First-principles data

Crystal  Space group  Method  net spin moment [μB/atom]
orthorhombic intermetallic La<sub>2</sub>CoSn  Pnma  HSE06  0.23